DFT results

O dangling bond (backed by one Si) with added CH3 near the interface of SiO2 on Si(001) (model 2), depth in a-SiO₂ = 3.8 Å, relative to interface 2 | HISS (remark: one site in one model; shallow levels aren't counted; a lower structure may be missing) | stable charge across the gap of Si 0.00 e
single NbOBr₂ sheet adopting the NbOI₂ crystal structure, at +2% strain along the metal-oxygen chain axis with the other axis held, uniform polarization reversal at fixed lattice | DFT (PBEsol) (remark: not checked against measurements) | switching barrier 63.85 meV per 8-atom cell
amorphous indium zinc oxide with an atomic In:Zn ratio of 1:3, O atom (neighbours Zn at 1.90 Å (which has 3 O), Zn at 2.01 Å (4 O), Zn at 2.02 Å (4 O), Zn at 2.04 Å (4 O); 2.41 Å from the defect) at an O vacancy (charge +2; the missing O was bonded to 4 Zn; nearest metals Zn at 1.9 Å, Zn at 2.1 Å, Zn at 2.4 Å, Zn at 2.9 Å and Zn at 2.9 Å) | HSE06 on r²SCAN geometries (remark: such values missed their lab check; a learned potential made the glass) | quadrupole coupling C_Q of ¹⁷O -2.61 MHz | field-gradient asymmetry η 0.56
a shorted capacitor of polar (Pca21) Hf0.5Zr0.5O2 (001) between Mo(110) electrodes, 8 cation planes thick, ordered alloy, bcc Mo strained to fit the film, abrupt single-domain model, polarization counted from cubic fluorite, with Zr in place of all the outermost cations at its top interface, polarized toward the top interface | r²SCAN+rVV10 (remark: not checked against measurements) | shift of the top interface's electron barrier from the stoichiometric interface's 0.68 eV
bare Cu(100), ordered monolayer of the alkyne C12H5F17 (R-C≡CH → RCC* + ½ H2, R = 1H,1H,2H,2H-perfluorodecyl), 3.16 molecules per nm², 1 per cell | rev-vdW-DF2 (remark: this kind of calculation missed its lab check; such tilts were far too large) | tilt of the tails from the surface normal 43 degrees
interstitial H near the interface of SiO2 on the polar faces of GaN, 4.8 Å into the GaN from interface 2, the N face, (000-1), of GaN against SiO2, bonded to 1 N at charge +1, bonded to 3 Ga at charge -1 | HISS (remark: one site in one model; the same calculation in HSE06 missed its lab check) | transition level above valence band of GaN (+1/-1) 3.28 eV
dehydrated a-SiO₂ (strained, exposed Si sites, 1.4 free OH nm⁻²), C atom (bonded to 3 H and N; one of 8 alike) of intact adsorbed Zr(NMe2)4, surface coverage 0.69 nm⁻² | r²SCAN ΔSCF on r²SCAN+rVV10 geometries (remark: its lab check passed, but had no case like this; one small patch, and a learned potential made the glass; the surface is metastable, as it has a lower form) | core-level C 1s binding energy (from the vacuum level of the adsorbate-free surface, calibrated to one measured line) 291.70 eV
amorphous In-Ga-Zn oxide (In:Ga:Zn = 1:2:1), O atom (of those within 4 Å) whose 1s level changes most at an O vacancy holding one H (charge -1; with two electrons trapped on metals) | DFT (r2SCAN) (remark: such values missed their lab check; a learned potential made the glass; some sites may ionize in a larger cell; some sites aren't minima in HSE06; some sites include a lasting rearrangement of the glass; most sites are probably less stable than at charge +1) | size of the quadrupole coupling C_Q of ¹⁷O (mean over the 4 sites where it's bonded to 1 In, 1 Ga and 1 Zn) 3.85 MHz